orthorhombic VW₂Mo in Immm, #71 by r2SCAN => product of resistivity and electron mean free path along the least favourable axis 10.3 ×10⁻¹⁶ Ω m²
LaNiRhIn in Pmma by r2SCAN => product of resistivity and electron mean free path along the least favourable axis 14.1 ×10⁻¹⁶ Ω m²
orthorhombic FrAuGa in Cmce, #64 by r2SCAN => product of resistivity and electron mean free path along the least favourable axis 441 ×10⁻¹⁶ Ω m²
tetragonal Ca₂Pt₇InP₃ in I4̄m2, #119 by r2SCAN => product of resistivity and electron mean free path along the least favourable axis 161 ×10⁻¹⁶ Ω m²
orthorhombic ErMoC₂ in Pnma, #62 by r2SCAN => product of resistivity and electron mean free path along the least favourable axis 26.9 ×10⁻¹⁶ Ω m²
rhombohedral hafnium tin carbide (Hf₂SnC) in R3m, #160 by r2SCAN => product of resistivity and electron mean free path along the least favourable axis 35.7 ×10⁻¹⁶ Ω m²
monoclinic Mg₂Pd₂Al in C2/c, #15 by r2SCAN => product of resistivity and electron mean free path along the least favourable axis 26.4 ×10⁻¹⁶ Ω m²
FePd12Cu6 in R-3 by r2SCAN => product of resistivity and electron mean free path along the least favourable axis 22.7 ×10⁻¹⁶ Ω m², current spin polarization 53 %
monoclinic Pt₂AuGa₄ in C2/m, #12 by r2SCAN => product of resistivity and electron mean free path along the least favourable axis 18.1 ×10⁻¹⁶ Ω m²
rhombohedral Sn₄Sb₂P in R3̄m, #166 by r2SCAN+rVV10 => product of resistivity and electron mean free path along the least favourable axis 32.3 ×10⁻¹⁶ Ω m²
rhombohedral La₃Ni₂Al₇ in R3̄m, #166 by r2SCAN => product of resistivity and electron mean free path along the least favourable axis 20.1 ×10⁻¹⁶ Ω m²
BaIr2Si2 in Fddd by r2SCAN => product of resistivity and electron mean free path along the least favourable axis 36.8 ×10⁻¹⁶ Ω m²
Sc4IrAl3 in Pmmm by r2SCAN => product of resistivity and electron mean free path along the least favourable axis 55.6 ×10⁻¹⁶ Ω m²
hexagonal Zr₂SbAs in P6₃/mmc, #194 by r2SCAN => product of resistivity and electron mean free path along the least favourable axis 46.5 ×10⁻¹⁶ Ω m²
orthorhombic Pt₃CuAl in Cmcm, #63 by r2SCAN => product of resistivity and electron mean free path along the least favourable axis 13.0 ×10⁻¹⁶ Ω m²
hexagonal Zr₃IrAu₂Al₃ in P6̄2m, #189 by r2SCAN => product of resistivity and electron mean free path along the least favourable axis 53.5 ×10⁻¹⁶ Ω m²
Zr3NbV8 in R3m by r2SCAN => product of resistivity and electron mean free path along the least favourable axis 17.6 ×10⁻¹⁶ Ω m², current spin polarization 35 %
monoclinic Y₆SnAs₂Se₃ in C2/m, #12 by r2SCAN+rVV10 => product of resistivity and electron mean free path along the least favourable axis 26.1 ×10⁻¹⁶ Ω m²
monoclinic Tb₄Mg₃Co₂ in P2/m, #10 by r2SCAN => product of resistivity and electron mean free path along the least favourable axis 43.5 ×10⁻¹⁶ Ω m²
rhombohedral Ca₂MgNi₉ in R3̄m, #166 by r2SCAN => product of resistivity and electron mean free path along the least favourable axis 21.8 ×10⁻¹⁶ Ω m², current spin polarization 17 %
orthorhombic La₂GeSb in Cmcm, #63 by r2SCAN+rVV10 => product of resistivity and electron mean free path along the least favourable axis 54.6 ×10⁻¹⁶ Ω m²
orthorhombic Mg₅In₂Si₂ in Cmce, #64 by r2SCAN => product of resistivity and electron mean free path along the least favourable axis 40.0 ×10⁻¹⁶ Ω m²
orthorhombic SrPdZn₃ in Cmcm, #63 by r2SCAN => product of resistivity and electron mean free path along the least favourable axis 21.0 ×10⁻¹⁶ Ω m²
monoclinic Ta₆C₅ in C2/m, #12 by r2SCAN => product of resistivity and electron mean free path along the least favourable axis 21.9 ×10⁻¹⁶ Ω m²